Computed values

At the DFT-r2SCAN level, Sn3Ge4Si3 in Imm2, #44 shows a theoretical widest gap near the Fermi level of 0.335 eV and a theoretical gap between filled and empty levels of 0.335 eV.
At the WC level, CaPtGeSi2 in I4mm, #107 shows a density of states within about 0.2 eV of the Fermi level of 0.272 states/eV per atom.
At the DFT-HSE06 level, a (110)-oriented slab of Cs2In2As2S (thickness t ≈ 12 Å (ordered-cell indices), Tl substitution at the outermost Cs sites) shows an ionization potential of 5.15 eV.
According to DFT-r2SCAN, the (1 1 0) surface plane of intermetallic Mn2ZnGa in Fm-3m, #225 (film thickness 8.3 Å) has a density of states within about 0.2 eV of the Fermi level of 0.456 states/eV per atom and a largest spin moment on one atom of 4.127 μB.